Simulation summary

[r2SCAN+rVV10] hexagonal Lu6MoSb2 in P-62m, #189: Drude plasma energy ħΩ_p = 1.11 eV, Fermi-surface rms average of vF = 2.30 ×10⁵ m/s, product of electrical resistivity ρ and carrier mean free path λ = 101 ×10⁻¹⁶ Ω m², plasma frequency along the direction where it is lowest = 0.83 eV, highest plasma frequency ωp in any direction = 1.23 eV, resistivity × MFP along the best axis = 82.8 ×10⁻¹⁶ Ω m²
[r2SCAN+rVV10] rhombohedral Ag6ThBr12 in R-3, #148: Drude plasma energy ħΩ_p = 0.63 eV, Fermi-surface rms average of vF = 1.49 ×10⁵ m/s, product of electrical resistivity ρ and carrier mean free path λ = 197 ×10⁻¹⁶ Ω m², plasma frequency along the direction where it is lowest = 0.11 eV, highest plasma frequency ωp in any direction = 0.77 eV, resistivity × MFP along the best axis = 134 ×10⁻¹⁶ Ω m²
[r²SCAN] tetragonal Sr2MgRh3As4 in P-4m2, #115: Drude plasma energy ħΩ_p = 4.00 eV, Fermi-surface rms average of vF = 5.05 ×10⁵ m/s, product of electrical resistivity ρ and carrier mean free path λ = 16.5 ×10⁻¹⁶ Ω m², plasma frequency along the direction where it is lowest = 2.23 eV, highest plasma frequency ωp in any direction = 4.64 eV, resistivity × MFP along the best axis = 12.4 ×10⁻¹⁶ Ω m²
[r²SCAN] rhombohedral Sc4NiRh2Ga in R-3m, #166: Drude plasma energy ħΩ_p = 4.88 eV, Fermi-surface rms average of vF = 5.40 ×10⁵ m/s, product of electrical resistivity ρ and carrier mean free path λ = 11.8 ×10⁻¹⁶ Ω m², plasma frequency along the direction where it is lowest = 4.69 eV, highest plasma frequency ωp in any direction = 4.97 eV, resistivity × MFP along the best axis = 11.4 ×10⁻¹⁶ Ω m²